Calculated properties

At the r²SCAN level, NaYCu2P2 in P-3m1 shows an ω_p of 2.36 eV, an rms band velocity at the Fermi level of 5.74 ×10⁵ m/s, an electrical resistivity times electron MFP of 53.8 ×10⁻¹⁶ Ω m², a plasma frequency along the direction where it is lowest of 1.47 eV, a max. plasma freq. of 2.69 eV and an electrical resistivity times electron mean free path (ρ·λ) for transport along the best axis of 43.9 ×10⁻¹⁶ Ω m². At the r²SCAN level, tetragonal K2TaO3F in I4mm, tetragonal shows an effective mass of conduction electrons within the a–b plane of 0.32 mₑ. At the r²SCAN level, Sc2ZrCu9 in R-3m shows a (ρλ)_max (worst transport axis) of 13.2 ×10⁻¹⁶ Ω m². At the r²SCAN level, monoclinic Y6CTe3S2 in C2/m, monoclinic shows a B_0 of 80 GPa. According to r²SCAN, LiScPd2 in P4/mmm has a Sc 3d projected DOS at the Fermi level (states/eV per Sc atom) of 0.50 and a Pd 4d projected DOS at the Fermi level (states/eV per Pd atom) of 0.11. According to r2SCAN+rVV10, orthorhombic ZrTiTe3 in Cmc2_1, orthorhombic has a Zr 4d projected DOS at the Fermi level (states/eV per Zr atom) of 0.25, a Ti 3d projected DOS at the Fermi level (states/eV per Ti atom) of 0.44, a Te 5s projected DOS at the Fermi level (states/eV per Te atom) of 0.003 and a Te 5p projected DOS at the Fermi level (states/eV per Te atom) of 0.065. According to r²SCAN, trigonal barium cuprate (BaCuO2) in P3_121, trigonal has a m(Cu) of 0.56 Bohr magnetons and a m(O) of 0.19 Bohr magnetons. At the r²SCAN level, tetragonal TiV5W2 in I4/mmm, tetragonal shows a shortest Ti–V distance of 2.65 Å, a distance between nearest vanadium atoms of 2.65 Å and a shortest V–W distance of 2.65 Å. At the r2SCAN+rVV10 shifted to the HSE06 gap level, C6H6BFO2 in P21/c shows a RI (long-wavelength limit) of 1.73, a high-frequency dielectric constant of 2.99, an index of refraction at 589 nm of 1.77, a static electronic birefringence of 0.269, a 589 nm birefringence of 0.299 and a V_d of 24. At the r²SCAN level, tetragonal V2AuGa in P4/mmm, tetragonal shows an ω_p of 4.10 eV, an rms band velocity at the Fermi level of 5.46 ×10⁵ m/s, an electrical resistivity times electron MFP of 17.1 ×10⁻¹⁶ Ω m², a plasma frequency along the direction where it is lowest of 3.07 eV, a max. plasma freq. of 4.52 eV and an electrical resistivity times electron mean free path (ρ·λ) for transport along the best axis of 13.8 ×10⁻¹⁶ Ω m². At the r²SCAN level, rhombohedral Bi2CdZrO6 in R3, rhombohedral shows an energy separation ΔE to the next valence band of 0.04 eV. At the r²SCAN level, tetragonal MgNiSi in I4/mmm, tetragonal shows a (ρλ)_max (worst transport axis) of 28.1 ×10⁻¹⁶ Ω m². At the r²SCAN level, orthorhombic La4CuSn8 in Pmm2, orthorhombic shows a G of 31.7 GPa, an E of 80.2 GPa, a Poisson's ratio σ of 0.27, a density ρ of 7.04 g cm⁻³, a bulk modulus (K) of 55.0 GPa and an A^U of 1.3. According to r²SCAN, monoclinic Hf2V3Ge4 in P2_1/c, monoclinic has an ω_p of 2.80 eV, an rms band velocity at the Fermi level of 3.02 ×10⁵ m/s, an electrical resistivity times electron MFP of 19.9 ×10⁻¹⁶ Ω m², a plasma frequency along the direction where it is lowest of 2.63 eV, a max. plasma freq. of 2.91 eV and an electrical resistivity times electron mean free path (ρ·λ) for transport along the best axis of 18.7 ×10⁻¹⁶ Ω m². According to r²SCAN, cubic EuHg2In in Fm-3m, cubic has a Eu 5d projected DOS at the Fermi level (states/eV per Eu atom) of 0.46, a Eu 4f projected DOS at the Fermi level (states/eV per Eu atom) of 0.41, a Hg 5d projected DOS at the Fermi level (states/eV per Hg atom) of 0.014, an In 5s projected DOS at the Fermi level (states/eV per In atom) of 0.11 and an In 5p projected DOS at the Fermi level (states/eV per In atom) of 0.44. At the r2SCAN+U level, orthorhombic lanthanum hexaferrite (LaFe12O19) in Cmcm, orthorhombic shows an atomic volume of 10.8 Å³/atom. At the r²SCAN level, Cu4InGe in F-43m shows a B_0 of 118 GPa. According to r²SCAN, tetragonal Ca2Ni4ZnAs3 in P-4m2, tetragonal has an atomic volume of 15.9 Å³/atom. At the r²SCAN level, Lu2Pt in Pnma shows a L* of 76, a color coordinate a* of -3, a CIELAB yellow-blue coordinate b* of 5 and a chroma C* of 6. According to r²SCAN, orthorhombic Ti3NSe in Cmcm, orthorhombic has a stiffness matrix element C44 of 75.2 GPa, a stiffness matrix element C55 of 99.2 GPa and a stiffness matrix element C66 of 116 GPa. At the r²SCAN level, tetragonal K2SrNp2O7 in I4/mmm, tetragonal shows an effective mass of conduction electrons within the a–b plane of 1.6 mₑ. According to r2SCAN+rVV10, LaSbOTe2 in P4/nmm has an electron occupation of the 5d subshell per lanthanum atom of 1.4, a La 5d-band center vs. E_F (occupied states) of -3.62 eV, an electron occupation of the 4f subshell per lanthanum atom of 0.2, a La 4f-band center vs. E_F (occupied states) of -2.80 eV, an electron occupation of the 5s subshell per antimony atom of 1.9 and a Sb 5s-band center vs. E_F (occupied states) of -9.27 eV. At the r²SCAN level, trigonal Cs2ZrAs2O6 in P-3m1, trigonal shows a shortest As–O distance of 1.78 Å, a shortest Zr–O distance of 2.14 Å and a shortest Cs–O distance of 3.26 Å. According to r²SCAN, rhombohedral Sc4CoNi2Pd in R-3m, rhombohedral has a main component V_zz of the EFG tensor at Co of 1.22 ×10²¹ V/m², an EFG asymmetry parameter η at the Co site of 0.00, a magnitude of C_Q(Co) of 12.4 MHz, a highest Co NQR frequency of 2.65 MHz, a main component V_zz of the EFG tensor at Ni of 0.33 ×10²¹ V/m² and an EFG asymmetry parameter η at the Ni site of 0.00. At the r²SCAN level, tetragonal Hf4Rh3Cu in I4/mmm, tetragonal shows a real part of the dielectric constant at a wavelength of 633 nm of -5.3 and an optical dielectric constant (imaginary part, 633 nm) of 9.8. According to r²SCAN, tetragonal CaCePa2O8 in I-4m2, tetragonal has a G of 77.1 GPa, an E of 205 GPa, a Poisson's ratio σ of 0.33, a density ρ of 8.16 g cm⁻³, a bulk modulus (K) of 196 GPa and an A^U of 1.2. At the r²SCAN level, BaLa7Mg5Nb3O24 in Cm shows an energy separation ΔE to the next valence band of 0.10 eV. At the r²SCAN level, cubic TaFe4Co in F-43m, cubic shows a main component V_zz of the EFG tensor at Ta of 0.00 ×10²¹ V/m², a main component V_zz of the EFG tensor at Fe of -5.85 ×10²¹ V/m², an EFG asymmetry parameter η at the Fe site of 0.00 and a main component V_zz of the EFG tensor at Co of 0.00 ×10²¹ V/m². At the r²SCAN level, rhombohedral barium hexafluorogermanate (BaGeF6) in R-3m, rhombohedral shows an n-type DOS effective mass of 0.61 mₑ, an effective density of states at the conduction band edge at 300 K of 1.2e+19 per cm³, an energy separation to the next conduction band of 3.29 eV, an effective mass (holes) of 3.4 mₑ, a valence band DOS mass of 3.8 mₑ and a hole effective density of states (Nv) at 300 K of 1.9e+20 per cm³. At the r²SCAN level, tin-119 Mössbauer spectra of hexagonal Y3PtIn3Sn2 in P-62m, hexagonal shows a chemical isomer shift of tin relative to SnO2 or CaSnO3 of 1.83 mm/s, a quadrupolar splitting for Sn of 1.36 mm/s, a main component V_zz of the EFG tensor at Sn of -16.3 ×10²¹ V/m² and an EFG asymmetry parameter η at the Sn site of 0.00. According to r²SCAN, HfAg5 in C2/m has a B_0 of 112 GPa. According to r²SCAN, LaMnInS3 in Pnma has a DOS-weighted average of E − E_VBM over occupied In 5s states of -3.00 eV, an electron occupation of the 5p subshell per indium atom of 1.0, an electron occupation of the 3p subshell per sulfur atom of 4.8 and a DOS-weighted average of E − E_VBM over occupied S 3p states of -2.83 eV.